First-principles data

Formula & System & Theory & Remark & Result \\
\hline
gaseous SiI(NMe2)3 & name: tris(dimethylamino)iodosilane & ωB97M-V//ωB97X-D3(BJ) & - & E(cation, optimized) − E(cation, neutral geometry) -0.58 eV \\
gaseous SiF3(OSiH3) & name: trifluoro(siloxy)silane & ωB97M-V//ωB97X-D3(BJ) & - & E(cation, optimized) − E(cation, neutral geometry) -0.94 eV \\
gaseous Sb(vinyl)3 & name: trivinylantimony & ωB97M-V//ωB97X-D3(BJ) & - & energy change on relaxation and rearrangement of the cation after vertical ionization -1.88 eV \\
gaseous Ti(MeCp)Cl3 & name: trichloro(methylcyclopentadienyl)titanium & ωB97M-V//ωB97X-D3(BJ) & - & E(cation, optimized) − E(cation, neutral geometry) -0.40 eV; ΔE$_{relax}$ (anion, neutral geometry → anion geometry) -0.48 eV \\
gaseous Ir(C5Me5)(C2H4) & name: (ethylene)(pentamethylcyclopentadienyl)iridium & ωB97M-V//ωB97X-D3(BJ) & - & E(cation, optimized) − E(cation, neutral geometry) -0.50 eV; ΔE$_{relax}$ (anion, neutral geometry → anion geometry) -0.26 eV \\
gaseous InH(OtBu) & name: (tert-butoxo)hydridoindium & ωB97M-V//ωB97X-D3(BJ) & - & E(cation, optimized) − E(cation, neutral geometry) -1.06 eV; ΔE$_{relax}$ (anion, neutral geometry → anion geometry) -0.47 eV \\
gaseous NbCl4(NCO) & name: tetrachloro(isocyanato)niobium & ωB97M-V//ωB97X-D3(BJ) & - & E(cation, optimized) − E(cation, neutral geometry) -0.98 eV; ΔE$_{relax}$ (anion, neutral geometry → anion geometry) -0.41 eV \\
gaseous OsCp & name: (cyclopentadienyl)osmium & ωB97M-V//ωB97X-D3(BJ) & a structure keeps a stray imaginary mode & E(cation, optimized) − E(cation, neutral geometry) -0.01 eV \\
gaseous SbHBr2 & name: dibromohydridoantimony & ωB97M-V//ωB97X-D3(BJ) & - & energy change on relaxation and rearrangement of the cation after vertical ionization -0.78 eV; ΔE$_{relax}$ (anion, neutral geometry → anion geometry) -1.53 eV \\
gaseous PtCl4 & name: platinum tetrachloride & ωB97M-V//ωB97X-D3(BJ) & a ground state's spin is unsure & energy change on relaxation and rearrangement of the cation after vertical ionization -0.55 eV \\
gaseous SiPhF2 & name: difluoro(phenyl)silicon & ωB97M-V//ωB97X-D3(BJ) & - & E(cation, optimized) − E(cation, neutral geometry) -1.30 eV; ΔE$_{relax}$ (anion, neutral geometry → anion geometry) -0.68 eV \\
gaseous Si(NMe2)3(OH) & name: tris(dimethylamino)(hydroxy)silane & ωB97M-V//ωB97X-D3(BJ) & - & E(cation, optimized) − E(cation, neutral geometry) -0.66 eV \\
gaseous GeHI & name: iodogermylene & ωB97M-V//ωB97X-D3(BJ) & - & E(cation, optimized) − E(cation, neutral geometry) -0.14 eV; ΔE$_{relax}$ (anion, neutral geometry → anion geometry) -0.18 eV \\
gaseous Re(NH2) & name: amidorhenium & ωB97M-V//ωB97X-D3(BJ) & - & E(cation, optimized) − E(cation, neutral geometry) -0.04 eV \\
gaseous AlMe2(SiH3) & name: dimethyl(silyl)aluminium & ωB97M-V//ωB97X-D3(BJ) & - & E(cation, optimized) − E(cation, neutral geometry) -0.81 eV \\
gaseous YCl3(NH3) & name: amminetrichloroyttrium & ωB97M-V//ωB97X-D3(BJ) & - & E(cation, optimized) − E(cation, neutral geometry) -0.97 eV; ΔE$_{relax}$ (anion, neutral geometry → anion geometry) -0.24 eV \\
gaseous Sb(SH)3 & name: tris(sulfanyl)antimony & ωB97M-V//ωB97X-D3(BJ) & - & E(cation, optimized) − E(cation, neutral geometry) -0.41 eV; ΔE$_{relax}$ (anion, neutral geometry → anion geometry) -1.06 eV \\
gaseous NiCl2(NCMe) & name: (acetonitrile)dichloronickel & ωB97M-V//ωB97X-D3(BJ) & spin-contaminated & E(cation, optimized) − E(cation, neutral geometry) -0.47 eV \\
gaseous IF5 & name: iodine pentafluoride & ωB97M-V//ωB97X-D3(BJ) & - & E(cation, optimized) − E(cation, neutral geometry) -0.47 eV; ΔE$_{relax}$ (anion, neutral geometry → anion geometry) -1.97 eV \\
gaseous ZnCl & name: zinc monochloride & ωB97M-V//ωB97X-D3(BJ) & - & E(cation, optimized) − E(cation, neutral geometry) -0.11 eV; ΔE$_{relax}$ (anion, neutral geometry → anion geometry) -0.23 eV \\
gaseous SnH3(OiPr) & name: trihydrido(isopropoxo)tin & ωB97M-V//ωB97X-D3(BJ) & - & E(cation, optimized) − E(cation, neutral geometry) -0.58 eV \\
gaseous PO2I & name: iododioxophosphorus & ωB97M-V//ωB97X-D3(BJ) & - & E(cation, optimized) − E(cation, neutral geometry) -0.20 eV; ΔE$_{relax}$ (anion, neutral geometry → anion geometry) -1.32 eV \\
gaseous OsI2 & name: osmium diiodide & ωB97M-V//ωB97X-D3(BJ) & - & E(cation, optimized) − E(cation, neutral geometry) -0.09 eV; ΔE$_{relax}$ (anion, neutral geometry → anion geometry) -0.07 eV \\
gaseous IrCl3(OH) & name: trichloro(hydroxo)iridium & ωB97M-V//ωB97X-D3(BJ) & spin-contaminated & E(cation, optimized) − E(cation, neutral geometry) -1.29 eV \\
gaseous GeH2I2 & name: diiodogermane & ωB97M-V//ωB97X-D3(BJ) & - & energy change on relaxation and rearrangement of the cation after vertical ionization -0.51 eV; ΔE$_{relax}$ (anion, neutral geometry → anion geometry) -1.21 eV \\
gaseous GeMe3(CH2tBu) & name: trimethyl(neopentyl)germane & ωB97M-V//ωB97X-D3(BJ) & - & E(cation, optimized) − E(cation, neutral geometry) -0.97 eV \\
gaseous TaCl4(OtBu) & name: (tert-butoxo)tetrachlorotantalum & ωB97M-V//ωB97X-D3(BJ) & - & E(cation, optimized) − E(cation, neutral geometry) -1.01 eV; ΔE$_{relax}$ (anion, neutral geometry → anion geometry) -0.30 eV \\
gaseous Ru(OH)4 & name: tetrahydroxoruthenium & ωB97M-V//ωB97X-D3(BJ) & - & E(cation, optimized) − E(cation, neutral geometry) -0.50 eV; ΔE$_{relax}$ (anion, neutral geometry → anion geometry) -1.98 eV \\
gaseous SiH2(OH)2 & name: dihydroxysilane & ωB97M-V//ωB97X-D3(BJ) & - & E(cation, optimized) − E(cation, neutral geometry) -0.86 eV \\
gaseous FeCl2 & name: iron dichloride & ωB97M-V//ωB97X-D3(BJ) & - & E(cation, optimized) − E(cation, neutral geometry) -0.18 eV; ΔE$_{relax}$ (anion, neutral geometry → anion geometry) -0.03 eV \\
gaseous GeMe(OH)2 & name: dihydroxo(methyl)germanium & ωB97M-V//ωB97X-D3(BJ) & - & E(cation, optimized) − E(cation, neutral geometry) -1.23 eV; ΔE$_{relax}$ (anion, neutral geometry → anion geometry) -0.75 eV \\
gaseous Si(OEt)2 & name: diethoxosilicon & ωB97M-V//ωB97X-D3(BJ) & - & E(cation, optimized) − E(cation, neutral geometry) -0.70 eV \\